Computed values

When cubic Ba2BiTaO6 in Fm-3m (+1.5% uniaxial strain along [001]) is calculated with PET-MAD-S 1.6+D3(BJ) (machine-learned potential), the strain energy per atom is 2.698 meV per atom and the uniaxial tensile stress (negative in compression) is 3.556 GPa.